DFT results

## amorphous InGaZnO4 of low density (5.53 g/cm³), Zn atom (neighbours O at 1.91, 1.99 and 2.06 Å; H at 1.63 Å; nearest metal Zn at 2.71 Å; 1.63 Å from the defect) at an O vacancy holding one H (charge -1; as H on metal; the missing O was bonded to 3 In and 1 Zn; nearest metals Zn at 2.1 Å, In at 2.3 Å, In at 2.5 Å, In at 2.5 Å and In at 2.8 Å)
HSE06 ΔSCF on r²SCAN geometries results
remark: not checked against measurements; a learned potential made the glass; it may ionize in a larger cell; metals trap two of the electrons, and in HSE06 such forms are almost never as stable as charge +1; without the cell's charged background, about 0.2 eV higher per unit of positive charge
Zn 2p BE shift vs. mean Zn BE of the defect-free film: 0.24 eV

## ordered Hf0.5Zr0.5O2 (space group Pc), Ta atom occupying a Hf lattice site complexed with an Y atom occupying a Zr lattice site, polar orthorhombic phase, Hf and Zr in alternate (001) planes, charge 0, atom: O with 1 Ta at 1.96 Å, 1 Zr at 2.16 Å and 1 Y at 2.19 Å, 2.0 Å from the defect
r²SCAN ΔSCF results
remark: such values missed their lab check
O 1s XPS chemical shift vs. the equivalent site in the defect-free crystal: 0.08 eV
O 1s XPS chemical shift vs. the mean of all oxygen sites in the defect-free crystal: -0.14 eV
O 1s initial-state CLS vs. the equivalent site in defect-free bulk: 0.07 eV
ΔE_B(O 1s) due to final-state effects (vs. the same site in the pristine host): 0.01 eV

## Cu_Al substitutional defect at the Σ7 (321)[-111] symmetric tilt GB in NiAl (CsCl type), one solute atom per 0.92 nm²
GGA-PBEsol results
remark: not checked against measurements
solute binding energy at the most stable site relative to a substitutional site in bulk NiAl, negative if bound: -0.36 eV

## monoclinic Ga2O3, Zn atom occupying a Ga lattice site complexed with an O vacancy, charge 0, spin 1/2, on the O site with 3 Ga at a mean 1.91 Å and the Ga site with 6 O at a mean 2.00 Å, about C1 symmetry, nucleus: O with 3 Ga at 1.85 to 1.91 Å, 3.47 Å from the atom with the most spin
DD-PBE0 on HSE06 geometries results
remark: this charge is never the stable one
isotropic ¹⁷O HFCC: -16.2 MHz
electron–nuclear dipolar coupling constant T for ¹⁷O (A∥ = A_iso + 2T): -2.02 MHz
e²qQ/h for ¹⁷O: 6.94 MHz
N↑ − N↓ in the atom's Voronoi cell: 0.018 electrons